Simulation summary

PBE run on CsY2CuS4 [Cmcm] (remark: doubtful) finished: orientationally averaged effective hole mass (harmonic average) = 0.696 m_0
PBEsol run on SnGeSi [C2/m] finished: atomic volume = 25 Å^3/atom
PBE run on Ti4ZnSnN2 [P-6m2], +1% biaxial strain in the (0001) plane, other dimensions held finished: density of states within about 0.2 eV of the Fermi energy = 0.574 states/eV per atom
PBEsol run on gray tin (tin), -1% biaxial strain in the (001) plane finished: density of states within about 0.2 eV of the Fermi energy = 0.061 states/eV per atom, total energy per atom referenced to zero strain = 1.581 meV atom⁻¹, direction-averaged in-plane stress σ_ip (positive for tension) = -0.629 GPa
PBE+D3(BJ) run on AgBiPCl [Pmn21], -1.5% uniaxial strain along [100] finished: longest center-to-vertex distance in the Bi coordination polyhedron = 3.197 Å, average Poisson strain = 0.529 %
PET-OMat-S (machine-learned potential) run on MnFeNi2P2 [Pmn21], -1% uniaxial strain along [100] finished: atomic volume = 11 Å^3/atom
PET-MAD-S 1.6 (machine-learned potential) run on HfGeSi4N8 [I-4] finished: atomic volume = 11 Å^3/atom
PBEsol run on Al3InN4 [Cm], -1.5% uniaxial strain along [010] finished: calculated band gap = 2.1 eV